Calculated properties

| Formula | Symmetry | Method | Result | observed |
|---|---|---|---|---|
| cubic IrBiS (iridium bismuth sulfide) | P213, No. 198 | HSE06 hybrid DFT | calculated density 12.40 g cm⁻³; mean nearest-neighbour (NN) spacing 2.503 angstrom; unit-cell edge length a 6.146 angstrom; S–neighbour distance averaged over the 4 closest atoms 2.489 angstrom | density = 12.41 g/cm³ (pyrite type, 298 K, ordered, X-ray density), a = 6.143 Å (pyrite type, 298 K, ordered) |
| rhombohedral Pb5SSeTe3 | R3m, No. 160 | DFT (PBEsol) | calculated density 8.277 g cm⁻³; mean nearest-neighbour (NN) spacing 3.097 angstrom; unit-cell edge length a 4.429 angstrom; lattice parameter c 54.19 angstrom; mean radius of the first coordination shell around the lead site 3.136 angstrom | - |
| cubic VRhSb (vanadium rhodium antimonide) | F-43m, No. 216 | r2SCAN meta-GGA | calculated density 8.274 g cm⁻³; mean nearest-neighbour (NN) spacing 2.619 angstrom; unit-cell edge length a 6.048 angstrom; mean bond length between the V site and its 4 nearest neighbours 2.619 angstrom | - |
| cubic SnSe2 (tin selenide) | Fd-3m, No. 227 | HSE06 hybrid DFT | calculated density 5.644 g cm⁻³; mean nearest-neighbour (NN) spacing 2.710 angstrom; unit-cell edge length a 10.92 angstrom; Se–neighbour distance averaged over the 3 closest atoms 2.710 angstrom | SnSe2 (trigonal, P-3m1): density = 6.01 g/cm³ |
| MoRuCu | I4mm | r2SCAN meta-GGA | calculated density 10.56 g cm⁻³; mean nearest-neighbour (NN) spacing 2.609 angstrom; unit-cell edge length a 3.134 angstrom; lattice parameter c 8.342 angstrom; mean bond length between the Mo site and its 10 nearest neighbours 2.649 angstrom | - |
| rhombohedral HgBiP (mercury bismuth phosphide) | R3m, No. 160 | DFT (PBEsol) | calculated density 9.315 g cm⁻³; mean nearest-neighbour (NN) spacing 2.818 angstrom; unit-cell edge length a 3.916 angstrom; lattice parameter c 17.74 angstrom; mean bond length between the Bi site and its 3 nearest neighbours 2.731 angstrom | - |
| hexagonal Sr3Mg3As4P2 | P-62m, No. 189 | r2SCAN meta-GGA | calculated density 3.860 g cm⁻³; mean nearest-neighbour (NN) spacing 2.681 angstrom; unit-cell edge length a 7.576 angstrom; lattice parameter c 6.037 angstrom; mean bond length between the Mg site and its 6 nearest neighbours 2.807 angstrom | - |
| tetragonal Fr5HBr4 | I4/m, No. 87 | r2SCAN meta-GGA | calculated density 4.854 g cm⁻³; mean nearest-neighbour (NN) spacing 3.524 angstrom; unit-cell edge length a 11.54 angstrom; lattice parameter c 7.376 angstrom; mean bond length between the Br site and its 6 nearest neighbours 3.709 angstrom | - |
| Al2GaN2As | P3m1 | r2SCAN meta-GGA | calculated density 4.531 g cm⁻³; mean nearest-neighbour (NN) spacing 2.006 angstrom; unit-cell edge length a 3.328 angstrom; lattice parameter c 8.661 angstrom; mean radius of the first coordination shell around the aluminum site 1.980 angstrom | - |
| monoclinic Sr2TlGa3P4 (strontium thallium gallium phosphide) | Cm, No. 8 | r2SCAN meta-GGA | calculated density 5.003 g cm⁻³; mean nearest-neighbour (NN) spacing 2.572 angstrom; unit-cell edge length a 17.34 angstrom; unit-cell parameter b 3.982 angstrom; lattice parameter c 6.912 angstrom; conventional unit cell angle β 97.74 deg | - |
| rhombohedral Ti2WAl3 intermetallic | R-3m, No. 166 | r2SCAN meta-GGA | calculated density 6.170 g cm⁻³; mean nearest-neighbour (NN) spacing 2.710 angstrom; unit-cell edge length a 5.118 angstrom; lattice parameter c 12.83 angstrom; mean bond length between the Ti site and its 16 nearest neighbours 3.059 angstrom | - |
| monoclinic Sr4PdPt3As4 (strontium palladium platinum arsenide) | C2, No. 5 | r2SCAN meta-GGA | calculated density 7.991 g cm⁻³; mean nearest-neighbour (NN) spacing 2.747 angstrom; unit-cell edge length a 6.102 angstrom; unit-cell parameter b 14.98 angstrom; lattice parameter c 6.101 angstrom; conventional unit cell angle β 90.56 deg | - |
| monoclinic Cd4Hg2TeSSe4 | Cm, No. 8 | r2SCAN meta-GGA | calculated density 6.231 g cm⁻³; mean nearest-neighbour (NN) spacing 2.633 angstrom; unit-cell edge length a 22.64 angstrom; unit-cell parameter b 4.374 angstrom; lattice parameter c 7.569 angstrom; conventional unit cell angle β 109.4 deg | - |
| tetragonal TaNbCu3Ru3 intermetallic | P4mm, No. 99 | r2SCAN meta-GGA | calculated density 11.40 g cm⁻³; mean nearest-neighbour (NN) spacing 2.605 angstrom; unit-cell edge length a 3.883 angstrom; lattice parameter c 7.414 angstrom; mean bond length between the Ru site and its 12 nearest neighbours 2.720 angstrom | - |
| SnPb4Si3 | Amm2 | r2SCAN meta-GGA | calculated density 6.739 g cm⁻³; mean nearest-neighbour (NN) spacing 2.600 angstrom; unit-cell edge length a 4.571 angstrom; unit-cell parameter b 8.096 angstrom; lattice parameter c 13.74 angstrom; Sn–neighbour distance averaged over the 4 closest atoms 2.930 angstrom | - |
| trigonal Hf3C2N | P-3m1, No. 164 | DFT (PBEsol) | calculated density 13.24 g cm⁻³; mean nearest-neighbour (NN) spacing 2.270 angstrom; unit-cell edge length a 3.238 angstrom; lattice parameter c 7.925 angstrom; mean bond length between the Hf site and its 6 nearest neighbours 2.289 angstrom | - |